Computed values

Q: What does r2SCAN+rVV10 give for Pb4I3Br5 (space group P3m1)?
A: The calculated Eg^dir (with SOC) is 1.89 eV.

Q: What does r2SCAN+rVV10 give for Tl2Ca3Cl8 (space group C2/m)?
A: The ΔEf is -2.29 eV/atom.

Q: What does r2SCAN give for Nd2(C2O4)(HPO3)2·4H2O (space group P-1)?
A: The energy offset between the first and second valence bands is 0.05 eV.

Q: What does r2SCAN give for CeZnGa (space group P6_3/mmc, No. 194)?
A: The CIELAB lightness is 78, the color coordinate a* is -5, the CIELAB b* is 15 and the CIELAB chroma is 16.

Q: What does r2SCAN+rVV10 give for LaGaTe2 (space group P2_1/m, No. 11)?
A: The conduction-band effective mass is 0.43 m0.

Task: estimate the HSE06 result for Ba3FeSb2O9 (space group C2/m).
Answer: size of the largest magnetic moment inside any iron atomic sphere 3.45 μ_B

Q: What does r2SCAN shifted to the HSE06 gap + spin-orbit coupling give for Bi2CuSbO6 (space group P21/c)?
A: The b-axis refractive index at 589 nm is 2.51, the n(589 nm) at 47° from c is 2.53 and the refractive index at 589 nm for light polarized at 11° to a is 2.70.

Q: What does HSE06 give for C12H10Br2O3 (space group P-1, No. 2)?
A: The calculated band gap is 4.19 eV.